Simulation summary

compound & symmetry & method & heat of formation [eV per atom] \\
\hline
Co4Al3Ge & Pmmm & r²SCAN & -0.40 \\
TiV2O4 & Cmmm & r²SCAN+rVV10 & -2.77 \\